Computed values

hexagonal AgCaAs (space group P-62m, No. 189) / MS-PBEl / relative energy vs. the P63mc polymorph: -23.52 meV/atom
trigonal SiC (space group P3m1, No. 156) / MEAM (force field) / relative energy vs. the P63mc polymorph: 0.21 meV/atom